DFT results

According to r2SCAN meta-GGA, the (111) surface of ScW2 in Fd-3m has a work function of 2.96 eV.
At the DFT code (PBEsol) level, Al2O3: the α-Al2O3(0001) surface with 2 Cl and 2 H added, and 1 O removed, structure c59888 shows an energy from the start of -0.26 eV.
According to our DFT code (PBEsol), InP: InP with 3 P removed, in charge state +1, structure 6d76cd has an energy from the start of -0.32 eV.
At the r2SCAN+rVV10 level, V2TiC in No. 139 shows a formation energy of -0.50 eV/atom.
At the r2SCAN meta-GGA level, GaSbO4 (gallium antimonate) in No. 13 shows a net magnetic moment of 0.00 μB/atom.
According to r2SCAN meta-GGA, KLaF4 in P4/mmm has a volume of 17.1 Å³/atom.
According to r2SCAN meta-GGA, SnGaZr in No. 65 has a bulk modulus of 93 GPa.
According to an optimally tuned hybrid with spin-orbit coupling, PdS6Cl2 in No. 14 has a computed band gap of 3.97 eV.
At the r2SCAN meta-GGA level, Cu2IrRh in No. 160 shows a net magnetic moment of 0.00 μB/atom.
At the r2SCAN meta-GGA level, an interstitial hydrogen atom (H_i) in Ga4Ni3 in No. 230 shows a binding energy of one added H atom of -0.85 eV, a volume that one added H atom takes up of 2.6 Å³ and a change of the cell's net moment with one H atom added of 0.00 μB.
According to r2SCAN meta-GGA, Zr2Si2AsTe in No. 139 has a formation energy of -0.85 eV/atom.
At the learned potential, on a structure that it relaxed and DFT didn't level, a (110) slab of Ga5Rh3Ge2 in No. 217 shows an adsorption energy of C by a learned potential, on a structure that it relaxed and DFT didn't of 2.66 eV, an adsorption energy of CH3 by a learned potential, on a structure that it relaxed and DFT didn't of 0.42 eV and an adsorption energy of C less that of CH3 by a learned potential, on a structure that it relaxed and DFT didn't of 2.24 eV.
At the r2SCAN meta-GGA level, Co2BaGeSi in No. 107 shows a volume of 19.1 Å³/atom.
At the VASP (PBEsol with hybrid band edges) level, Ge with 30% Si, doped with 10^19.15 cm⁻³ Ga, grown at 700 °C shows a log10 of the holes per cm³ of 19.15 and an acceptor level of 0.0186 eV.
At the VASP (LDA) level, Cd displaced from its lattice site in GaSb at −2.2% strain shows a displacement threshold of 6.70 eV, a least electron energy that displaces of 271 keV, a barrier against return of 0.301 eV and a pair's relaxation volume of -18.8 Å³.
At the DD-RSH-CAM level, BeZnO2 in No. 33 shows a computed band gap by DD-RSH-CAM of 6.55 eV.
According to HSE06+D3, ZnTe in F-43m has a computed band gap of 2.42 eV. As measured, it has a band gap of 2.28 eV (cubic, 300 K, direct).
According to RPBE, Cu/Ni(111) at +1.5% strain, 200 °C, 100 Pa has a lowest exchange energy with the second layer of 0.29 eV, a barrier of O + H of 1.10 eV and a barrier of OH + H of 1.01 eV.
At the r2SCAN meta-GGA level, CaAgAs in P4/nmm shows a density of 5.63 g/cm³, an energy above competing phases of 51 meV/atom and a cohesive energy of 3.46 eV/atom.
According to VASP (PBE), Sb impurity in Ag at 392 °C and −1.5 GPa (remark: positive pressure is hydrostatic tension) has a solute-vacancy binding energy of 0.289 eV, an exchange barrier of 0.476 eV, a solute's relaxation volume of 7.69 Å³ and a log10 of the solute's D in cm²/s of -12.32.
According to r2SCAN+rVV10, a (001) slab of Bi3PdNi2Y3 in No. 25 (spin polarisation off) has a surface energy of 0.70 J/m2.
According to HSE06 defect energies with mass action, MoS2 doped to 10^19.42 cm⁻³ with tantalum and grown at 1100 °C with the anion chemical potential a fraction 1 of the way from the anion-poor to the anion-rich limit has a log10 of the holes per cm³ of 18.25, a log10 of the solubility per cm³ of 20.62 and a supersaturation of -0.840 eV.
According to r2SCAN meta-GGA, URaN2 in No. 166 (remark: the magnetic order is undecided) has a largest atomic moment of 1.31 μB, a magnetisation of 0.05 T, a size of the spin polarisation at Fermi level of 25 % and a lead of parallel spins over the best other order of 0.0 meV per magnetic atom.
According to HSE06 hybrid DFT, HgMgRb4F8 in No. 65 has a computed band gap of 5.33 eV.